At the PBEsol level, orthorhombic CuCsCl2Br (space group Cmcm, orthorhombic) shows a volume of 27.0 Å³/atom.